First-principles data

Calculations on trigonal CsGaH6LiRb (space group P3m1, #156) with r²SCAN yield a ΔH_f of -0.25 eV per atom.
With PBEsol+SOC, we obtain for rhombohedral BiSc2Se (space group R-3m, #166) (remark: doubtful: it includes the strain energy of another functional's geometry) a ΔH_f of -1.15 eV per atom.
With r²SCAN, we obtain for Cu3In3SeS5 (space group P31m) a ΔH_f of -0.56 eV per atom.
With HSE06, we obtain for Mo2CrS2Se4 (space group P3m1) (remark: not the ground state; doubtful: it includes the strain energy of another functional's geometry) a ΔH_f of -0.55 eV per atom.
With LAK, we obtain for InGaPAs (space group R3m) (remark: doubtful: it includes the strain energy of another functional's geometry) a ΔH_f of -0.44 eV per atom.
With r2SCAN+rVV10, we obtain for LaRhGa (space group C2/m) a ΔH_f of -0.81 eV per atom.
With HSE06, we obtain for trigonal Bi2Ge2O5 (space group P-3m1, #164) (remark: doubtful: it includes the strain energy of another functional's geometry) a ΔH_f of -0.58 eV per atom.
Calculations on rhombohedral ordered Mg0.5Zn0.5Se (space group R3m, #160) with PBEsol yield a ΔH_f of -0.92 eV per atom.
As measured, HfO2 (phase not stated) has a formation enthalpy of -271.5 kcal/mol, or -3.924 eV/atom (298 K). Calculations on HfO2 (space group Pca21) with LDA yield a ΔH_f of -4.02 eV per atom.
With PBEsol, we obtain for orthorhombic Na2Rb2Se4Ti (space group C222, #21) a ΔH_f of -1.15 eV per atom.
Calculations on hexagonal N2OSnV4 (space group P-6m2, #187) with r²SCAN yield a ΔH_f of -1.10 eV per atom.
With LDA, we obtain for trigonal La4S3Sb2 (space group P-3m1, #164) (remark: doubtful: it includes the strain energy of another functional's geometry) a ΔH_f of -1.66 eV per atom.
With r2SCAN+D3(BJ)-ATM, we obtain for β-Cl3NY2 (space group C2/m, #12) a ΔH_f of -2.52 eV per atom.
Calculations on monoclinic As3Ga5In2N4 (space group Cm, #8) with LDA (remark: doubtful: it includes the strain energy of another functional's geometry) yield a ΔH_f of -0.36 eV per atom.
Calculations on hexagonal CGe3 (space group P63mc, #186) with PBEsol yield a ΔH_f of 0.56 eV per atom.
With BEEF-vdW, we obtain for tetragonal I6K2LiSc (space group I4/m, #87) a ΔH_f of -1.52 eV per atom.
Calculations on LiYSSe (space group R3m) with RPA@r2SCAN (remark: doubtful: it includes the strain energy of another functional's geometry) yield a ΔH_f of -2.08 eV per atom.
With LAK, we obtain for cubic F6MgNa2Zn (space group Fm-3m, #225) (remark: doubtful: it includes the strain energy of another functional's geometry) a ΔH_f of -3.19 eV per atom.
Calculations on trigonal BaO6P2 (space group P-31m, #162) with SCAN+rVV10 yield a ΔH_f of -2.62 eV per atom.
Calculations on Mo3WIr2Cu2 (space group C222) with HSE06 yield a ΔH_f of 0.15 eV per atom.
Calculations on monoclinic BeHg3Mg2Se3Te3 (space group Cm, #8) with WC (remark: doubtful: it includes the strain energy of another functional's geometry) yield a ΔH_f of -0.49 eV per atom.
Calculations on tetragonal CuMgO2 (space group P4/mmm, #123) with PBEsol yield a ΔH_f of -1.46 eV per atom.
With PBEsol, we obtain for orthorhombic Be2Hg2STe3 (space group Pmm2, #25) a ΔH_f of -0.24 eV per atom.
Calculations on monoclinic Bi4Li6LuY (space group C2/m, #12) with PBEsol yield a ΔH_f of -0.68 eV per atom.